DFT results

Task: estimate the hybrid DFT (HSE06) result for a defect pair of S at the O position and a native O interstitial in monoclinic hafnium oxide (remark: S_O–O_i(+4) has rearranged away from the named sites).
Answer: metastable E(5+/4+) - E_VBM 0.05 eV, metastable E_CBM - E(5+/4+) 5.64 eV, metastable E(4+/3+) - E_VBM 1.99 eV and metastable E_CBM - E(4+/3+) 3.69 eV

Q: What does r2SCAN with HSE06 band edges give for Ca at the Na position in KNa2O9P3 (space group No. 2) (site 2i at 0.23 0.93 0.83, in the growth that favours it most)?
A: The formation energy for EF in the middle of the band gap is 0.04 eV.

Q: What does DD-RSH-CAM give for N at the S position in Ag2BeS4Sn (space group No. 82)?
A: The acceptor ionization energy (0/-) is 0.93 eV and the E_CBM - E(0/-) is 1.59 eV.

Task: estimate the DFT (r2SCAN) result for a self-trapped hole polaron in Ga6O14Sr5 (space group No. 14).
Answer: polaron self-trapping energy 0.95 eV, energy level above the valence band maximum 2.16 eV, structural distortion energy ΔE_dist 1.21 eV and hopping activation energy Ea 0.36 eV